DFT results

crystal, symmetry, method, result
trigonal ordered Cs0.5K0.5TlTe, P-3m1, r²SCAN+rVV10, m* of holes parallel to the (001) plane 0.66 m₀; effective mass of holes in the c direction 1.4 m₀
rhombohedral Ca3Lu4O9, R3, r2SCAN, m* of holes parallel to the (001) plane 6.8 m₀; effective mass of holes in the c direction 1.1 m₀
Li2CrCl4, C2/m, r²SCAN+U, hole mass mh at 24 degrees from [10−1] 4.1 m₀; effective mass of holes in the b direction 8.1 m₀; hole mass mh at 13 degrees from [101] 19 m₀
SeS2, C2, r²SCAN+rVV10, hole eff. mass (16° from ab-plane normal) 0.43 m₀; effective mass of holes in the b direction 0.61 m₀; hole effective mass mh* at 16° from [100] 1.5 m₀
triclinic Nb(PF6)F4, P-1, r²SCAN+rVV10, hole mass mh at 7 degrees from [110] 41 m₀
monoclinic VO3H, P21/m, r²SCAN+rVV10, hole effective mass mh* at 2° from [100] 5.4 m₀; effective mass of holes in the b direction 7.6 m₀; hole eff. mass (2° from ab-plane normal) 43 m₀
triclinic C10H10O4, P-1, r²SCAN+rVV10, hole effective mass mh* at 7° from [100] 3.6 m₀; mh* (3° from c) 14 m₀
NaTlIn2Br4, P2/m, r²SCAN+rVV10, hole effective mass at 14° from the normal to the bc plane 0.30 m₀; effective mass of holes in the b direction 0.35 m₀; mh* (14° from c) 0.36 m₀
tetragonal CoMnCrO4, P4122, r²SCAN+U, m* of holes parallel to the (001) plane 9.5 m₀; effective mass of holes in the c direction 3.1 m₀
monoclinic KLiScBr5, C2/c, r²SCAN+rVV10, hole effective mass mh* at 13° from [100] 2.4 m₀; effective mass of holes in the b direction 3.2 m₀; hole eff. mass (13° from ab-plane normal) 3.6 m₀
HgMn5Cl12, C2/m, r²SCAN+U+rVV10, hole eff. mass (a direction) 2.2 m₀; effective mass of holes in the b direction 2.2 m₀
monoclinic ordered Ba0.5Sr1.5PBr, Cm, r²SCAN+rVV10, effective mass of holes in the b direction 3.2 m₀; mh* (4° from c) 4.2 m₀; hole effective mass at 4° from the normal to the bc plane 9.5 m₀